Simulation summary

BaAuBi [P63/mmc, #194] was studied in r2SCAN+rVV10, where its formation energy from the elements equals -0.9 eV per atom.
Within r2SCAN+rVV10, K3Na3PbCl8 [R-3m, #166] is found to have a formation energy from the elements of -2.0 eV per atom.
Within r2SCAN+U, AgCu3F7 [C2/m, #12] is found to have a formation energy from the elements of -1.7 eV per atom.
Within r2SCAN+rVV10, YAt2Br [C2/m, #12] is found to have a formation energy from the elements of -1.6 eV per atom.
Li3USn2Te6 [C2/m, #12] was studied in r2SCAN+rVV10, where its formation energy from the elements equals -0.8 eV per atom.
Within r²SCAN, delta-chromium is found to have a formation energy from the elements of 0.4 eV per atom.
Within r²SCAN, Ti3Pd2In3 [Immm, #71] is found to have a formation energy from the elements of -0.4 eV per atom.
Ca4SbBr5 [C2/m] was studied in r2SCAN+rVV10, where its formation energy from the elements equals -2.0 eV per atom.
Within r²SCAN, CuScZrSe4 [Imma, #74] is found to have a formation energy from the elements of -1.4 eV per atom.
lithium metaplumbate (Li2PbO3) [C2/c, #15] was studied in r²SCAN, where its formation energy from the elements equals -1.6 eV per atom.
Sc4CoNi2Au [R-3m, #166] was studied in r²SCAN, where its formation energy from the elements equals -0.5 eV per atom.
MgCoRh2C [P4/mmm] was studied in r²SCAN, where its formation energy from the elements equals -0.2 eV per atom.
Sc5Ni2 [C2/c] was studied in r²SCAN, where its formation energy from the elements equals -0.3 eV per atom.
La2CuGa3 [Pmm2, #25] was studied in r²SCAN, where its formation energy from the elements equals -0.6 eV per atom.
LiSr2Al(CN2)4 [C2/c, #15] was studied in r²SCAN, where its formation energy from the elements equals -0.8 eV per atom.
V3FeGa2 [Cmmm, #65] was studied in r²SCAN, where its formation energy from the elements equals -0.2 eV per atom.
Ba2Rh3O8 [C2/m, #12] was studied in r²SCAN, where its formation energy from the elements equals -1.6 eV per atom.
Within r2SCAN+rVV10, Rb2SnIBr5 [I4mm, #107] is found to have a formation energy from the elements of -1.3 eV per atom.
C26H22CuN8O12 [P-1, #2] was studied in r2SCAN+rVV10, where its formation energy from the elements equals -0.3 eV per atom.
Pd5RhTe12 [C2/m, #12] was studied in r2SCAN+rVV10, where its formation energy from the elements equals -0.3 eV per atom.
Within r²SCAN, PdSnF6 [P-31c] is found to have a formation energy from the elements of -2.2 eV per atom.
Within r²SCAN, Fe5Pt [Cmmm, #65] is found to have a formation energy from the elements of -0.1 eV per atom.
Within r²SCAN, Mo2Co3Ga [P63/mmc] is found to have a formation energy from the elements of 0.0 eV per atom.
Within r2SCAN+U, Sr2CuO2F2 [I4/mmm, #139] is found to have a formation energy from the elements of -2.9 eV per atom.
RbK2NpCl6 [P21/c, #14] was studied in r2SCAN+U, where its formation energy from the elements equals -2.3 eV per atom.
Ca2Pd2Pt4P [I4/mmm, #139] was studied in r²SCAN, where its formation energy from the elements equals -0.9 eV per atom.
Within r²SCAN, LiCeZrN3 [P21/m] is found to have a formation energy from the elements of -1.5 eV per atom.
Within r²SCAN, Pd4Cu5Au2 [C2/m, #12] is found to have a formation energy from the elements of -0.1 eV per atom.
Rb3Ce(AsO4)2 [P-3m1, #164] was studied in r2SCAN+U, where its formation energy from the elements equals -2.3 eV per atom.
RbBi3O4Br2 [Amm2] was studied in r²SCAN, where its formation energy from the elements equals -1.4 eV per atom.
TiPd4In3 [P4/mmm, #123] was studied in r²SCAN, where its formation energy from the elements equals -0.6 eV per atom.
Within r²SCAN, Ti3NbIn2 [Cmmm, #65] is found to have a formation energy from the elements of -0.2 eV per atom.